DFT results

Calculations on GaZnTiHf [I-4m2, #119] with HSE06 yield a lowest optical phonon frequency at Γ (imaginary shown as negative) of 157.9 cm-1.

Calculations on 2H-cuprous aluminate [P63/mmc, #194] (at 4 GPa) with r2SCAN yield a lowest optical phonon frequency at Γ (imaginary shown as negative) of 74.39 cm-1, an isotropic average of the lattice thermal conductivity tensor at 300 K of 75.48 W/(m K), a κ_L (⊥ c, 300 K) of 68.97 W/(m K), a c-axis lattice thermal conductivity at 300 K of 88.50 W/(m K) and an average lattice thermal conductivity of the isotopically pure crystal at 300 K of 76.72 W/(m K). In the lab, CuAlO2 (delafossite, R-3m) at ambient pressure shows a thermal conductivity of 3.5 W/(m K) (298 K, bulk material) and a thermal conductivity of 3.5 W/(m K) (298 K).

Calculations on LaNa2CsI6 [R3, #146] with SevenNet-l3i5+D3(BJ) (machine-learned potential) yield a lowest optical phonon frequency at Γ (imaginary shown as negative) of 24.28 cm-1.

With PBEsol, we obtain for Sc2O2S (scandium oxysulfide) [P63/mmc, #194] a lowest optical phonon frequency at Γ (imaginary shown as negative) of 100.3 cm-1, an isotropic average of the lattice thermal conductivity tensor at 300 K of 15.71 W/(m K), a κ_L (⊥ c, 300 K) of 17.66 W/(m K), a c-axis lattice thermal conductivity at 300 K of 11.81 W/(m K) and an average lattice thermal conductivity of the isotopically pure crystal at 300 K of 15.89 W/(m K).

With PET-OMat-S (machine-learned potential), we obtain for MoHfWO6 [P312, #149] a lowest optical phonon frequency at Γ (imaginary shown as negative) of 103.9 cm-1.

With r2SCAN, we obtain for Li4BaAs2 [R-3m, #166] a lowest optical phonon frequency at Γ (imaginary shown as negative) of 77.91 cm-1.

Calculations on Sn2PbZnTe4 [P2/m, #10] with PET-OMAD-S (machine-learned potential) yield a lowest optical phonon frequency at Γ (imaginary shown as negative) of -29.15 cm-1.

With HISS, we obtain for TlLi3 [Fm-3m, #225] (-0.5% biaxial strain in the (111) plane) a lowest optical phonon frequency at Γ (imaginary shown as negative) of 185.2 cm-1.

With SevenNet-l3i5 (machine-learned potential), we obtain for MgCd2Sn [P4/mmm] a lowest optical phonon frequency at Γ (imaginary shown as negative) of 40.43 cm-1.

Calculations on CsK3AuCl3 [Pm-3m] (+3% biaxial strain in the (111) plane, other dimensions held) with r2SCAN yield a lowest optical phonon frequency at Γ (imaginary shown as negative) of 23.33 cm-1, a direction-averaged optical dielectric constant of 2.500, a directionally averaged long-wavelength refractive index of 1.581 and a refractive index difference n_e − n_o of -0.003.

With PET-OMat-S (machine-learned potential), we obtain for Al2GaBSb4 [R3m, #160] a lowest optical phonon frequency at Γ (imaginary shown as negative) of 41.04 cm-1.

With r2SCAN, we obtain for Mn2Sr2OTe2F2 [I4/mmm, #139] (-1.5% uniaxial strain along [110]) a lowest optical phonon frequency at Γ (imaginary shown as negative) of 69.26 cm-1.